Computed values

CuPt<sub>5</sub>P in #123 was studied in LAK (remark: doubtful: it includes the strain energy of another functional's geometry), where its ΔH<sub>f</sub> equals -0.29 eV atom⁻¹.
Cr<sub>3</sub>NbC<sub>2</sub>N<sub>2</sub> in #12 was studied in PBEsol, where its ΔH<sub>f</sub> equals -0.44 eV atom⁻¹.
Within r2SCAN, Al<sub>9</sub>NiRu<sub>2</sub>Mo<sub>4</sub> in #99 is found to have a ΔH<sub>f</sub> of -0.25 eV atom⁻¹.
Within HSE06, Sn<sub>3</sub>NiCu<sub>2</sub> in #65 is found to have a ΔH<sub>f</sub> of -0.05 eV atom⁻¹.
ordered Ti<sub>2</sub>CTe<sub>0.5</sub>Se<sub>0.5</sub> in #187 was studied in r2SCAN+rVV10, where its ΔH<sub>f</sub> equals -1.07 eV atom⁻¹.
Ti6In2C in Fm-3m was studied in r2SCAN, where its ΔH<sub>f</sub> equals -0.44 eV atom⁻¹.
Within MS-B86bl, Al<sub>2</sub>MoNb<sub>3</sub>B<sub>2</sub> in #156 is found to have a ΔH<sub>f</sub> of -0.40 eV atom⁻¹.
ordered Zr<sub>1.5</sub>Ti<sub>1.5</sub>Pb in #187 was studied in r2SCAN-L, where its ΔH<sub>f</sub> equals -0.06 eV atom⁻¹.
Within SOGGA, CdAg<sub>2</sub>GeSe<sub>3</sub>Te in #8 is found to have a ΔH<sub>f</sub> of -0.18 eV atom⁻¹.
Within MACE-MPA-0 (machine-learned potential), TaY<sub>3</sub>Se<sub>7</sub> in #63 is found to have a ΔH<sub>f</sub> of -1.36 eV atom⁻¹.
ordered Ta<sub>0.5</sub>Nb<sub>0.5</sub>Co<sub>2</sub> in #164 (P-3m1 configuration, 38% heteroatomic pairs) was studied in r2SCAN, where its ΔH<sub>f</sub> equals -0.10 eV atom⁻¹.
InZnSr<sub>6</sub> in #65 was studied in HSE06 (remark: doubtful: it includes the strain energy of another functional's geometry), where its ΔH<sub>f</sub> equals -0.16 eV atom⁻¹.
Within LDA, NiNb<sub>2</sub>As in #11 (remark: doubtful: it includes the strain energy of another functional's geometry) is found to have a ΔH<sub>f</sub> of -0.52 eV atom⁻¹.
Ti<sub>2</sub>TaC<sub>2</sub> in #194 was studied in LAK (remark: doubtful: it includes the strain energy of another functional's geometry), where its ΔH<sub>f</sub> equals -0.67 eV atom⁻¹.
Within PBEsol, Al<sub>7</sub>PN<sub>2</sub>Sb<sub>4</sub> in #160 is found to have a ΔH<sub>f</sub> of -0.08 eV atom⁻¹.
Within PBEsol, NiCo<sub>6</sub>Fe<sub>2</sub>Lu<sub>3</sub> in #166 is found to have a ΔH<sub>f</sub> of -0.23 eV atom⁻¹.
Within HSE06, ScSb2 in P4/nmm (remark: doubtful: it includes the strain energy of another functional's geometry) is found to have a ΔH<sub>f</sub> of -0.59 eV atom⁻¹.
MnKFrF<sub>5</sub> in #47 was studied in HSE06, where its ΔH<sub>f</sub> equals -2.87 eV atom⁻¹.
RhLiSe<sub>2</sub> in #166 was studied in MACE-MPA-0 (machine-learned potential), where its ΔH<sub>f</sub> equals -0.67 eV atom⁻¹.
Lu<sub>2</sub>Sr<sub>2</sub>O<sub>5</sub> in #123 was studied in MS2 (remark: doubtful: it includes the strain energy of another functional's geometry), where its ΔH<sub>f</sub> equals -3.18 eV atom⁻¹.
Within LAK, Al<sub>5</sub>Ir<sub>4</sub>Ge in #65 (remark: doubtful: it includes the strain energy of another functional's geometry) is found to have a ΔH<sub>f</sub> of -0.64 eV atom⁻¹.
Within LDA, FeZrSb in #186 (remark: doubtful: it includes the strain energy of another functional's geometry) is found to have a ΔH<sub>f</sub> of -0.54 eV atom⁻¹.
In<sub>4</sub>AuCo<sub>2</sub>Ti<sub>4</sub> in #10 was studied in r2SCAN, where its ΔH<sub>f</sub> equals -0.32 eV atom⁻¹.
Within PET-MAD-S 1.6 (machine-learned potential), Ag<sub>2</sub>BaSi in #194 is found to have a ΔH<sub>f</sub> of -0.18 eV atom⁻¹.